{"compound": "SrNi₂Ge", "space_group": "P6₃/mmc", "method": "r²SCAN", "incompressibility [GPa]": 81}